AgLi₂Mg (space group #47), 3 + 3 superlattice by DFT (PBE) -> mean interatomic distance between silver and its 8 nearest neighbouring atoms 2.855 Å